| Compound | Method | Result |
|---|---|---|
| H\|Ge1Si1\|Cl at −1.5% strain with 16.5×10¹² holes per cm² | VASP (PBE, rigid bands) | bandgap Stark shift 45 meV |
| F\|Ge2\|CH3 at −2.5% strain with 22×10¹² holes per cm² | r2SCAN meta-GGA | bandgap Stark shift 10 meV; gate bias -4.42 V; capacitive equivalent thickness 1.78 nm |
| 0.35% tensile-strained H/Si2Ge3/H film with a sheet electron concentration of 15×10¹² cm⁻² | VASP (PBE, rigid bands) | bandgap Stark shift -158 meV |
| Cl–Ge3–H slab stretched by 1% and charged with 6×10¹² electrons per square centimeter | Our DFT code (LDA, rigid bands) | bandgap Stark shift 20 meV |
| CN\|Si6\|H with 4.5×10¹² electrons per cm² | Our DFT code (LDA, rigid bands) | bandgap Stark shift -71 meV; gate bias -3.56 V; capacitive equivalent thickness 2.03 nm |
| F\|Ge2\|Br at +3% strain with 12.5×10¹² electrons per cm² | r2SCAN meta-GGA | bandgap Stark shift -12 meV |
| Br\|Ge4\|Cl at −0.7% strain with 8.5×10¹² electrons per cm² | Our DFT code (LDA, rigid bands) | bandgap Stark shift -22 meV; gate bias -0.0227 V; capacitive equivalent thickness 1.86 nm |
| CN\|Si2Ge2Si2\|H at −3% strain with 7×10¹² electrons per cm² | Our DFT code (LDA, charged gate) | bandgap Stark shift -55 meV; gate bias -3.15 V; capacitive equivalent thickness 1.82 nm |